Task: estimate the LDA result for GeSb₂Se₂Te₂ [R3m, No. 160].
Answer: formation energy -0.1 eV per atom

Task: estimate the PBE+rVV10L result for the (110) surface of InN [F-43m] (8.9 Å film).
Answer: computed band gap 0.4 eV
Measurements on bulk InN (zincblende, F-43m) find a band gap of 0.61 eV (direct).

Task: estimate the r2SCAN+D3(BJ) result for a 2D sheet of ordered InSe₀.₇₅S₀.₂₅ [Cm, No. 8] (1L).
Answer: mean electron effective mass 0.22 electron masses

Task: estimate the PET-MAD-S 1.6 (machine-learned potential) result for neutral V_Se (site 3 of 3) in HfSSe [Cm, No. 8] (vs. pure elements, 27 atoms/cell) (remark: doubtful: it includes the strain energy of another functional's geometry).
Answer: formation energy 3.1 eV

Task: estimate the PBE result for the (10-10) surface of TiSiC2 [P63mc] (13.8 Å film).
Answer: computed band gap 0.3 eV

Task: estimate the LDA result for a 2D sheet of ordered HfS₀.₇₅Se₁.₂₅.
Answer: electron affinity 5.4 eV

Q: What does PET-OMat-S (machine-learned potential) give for the (100) facet of tetragonal ZrOS [P4/nmm, No. 129] (d_slab = 14.4 Å)?
A: The surface energy is 0.8 J/m².

Task: estimate the TPSS result for bcc Fe [Im3̄m, No. 229].
Answer: density of states within about 0.4 eV of the Fermi level 1.018 states/eV per atom, spin polarisation near the Fermi level 17.96 % and largest spin moment on one atom 2.253 μB
Experiment gives it an ordered moment of 2.175 μB (α, for Fe, 300 K, spin moment).

Task: estimate the PBE result for the (11-20) surface of MgZnO2 [P3m1] (6.6 Å film).
Answer: electron affinity 3.6 eV

Q: What does rev-vdW-DF2 give for Hf₂SSe₂Te [Pm, No. 6] (remark: doubtful: it includes the strain energy of another functional's geometry)?
A: The formation energy is -1.3 eV per atom.

Task: estimate the PBEsol result for a (001) film of WMo (about 10 Å thick ({211} on the underlying cubic axes)).
Answer: density of states within about 0.2 eV of the Fermi level 0.708 states/eV per atom

Q: What does PBE+D3(BJ) give for a 2D sheet of Bi₂Sb₂SeTe₅ [Pm, No. 6] (1L) (remark: doubtful)?
A: The electron affinity is 4.5 eV.

Q: What does HSE06 give for a sheet of 1T-SnSe2 [P-3m1] (2 layers)?
A: The electron affinity is 5.2 eV.
Experiment gives SnSe2 (P-3m1) an electron affinity of 5.18 eV (n-type).

Q: What does PBEsol give for HfSn₂N₄ [P2₁/m, No. 11]?
A: The volume is 16 Å³ per atom.

Task: estimate the PBE+U result for Cu2In2STeSe2 [C2] (remark: doubtful: the gap is so narrow that the bands may be inverted).
Answer: mean electron effective mass 0.05 electron masses

Q: What does optB88-vdW give for the (010) facet of ordered In₀.₂Ga₀.₈P [Cm, No. 8] (d_slab = 3.9 Å)?
A: The electron affinity is 3.9 eV.